First-principles data

1. bulk body-centred tetragonal (P42/mnm) AlN: one-shot HSE06 on r2SCAN+rVV10 orbitals and geometries (remark: not checked against measurements) energy relative to the bulk wurtzite (P63mc) phase 66.6 meV per cation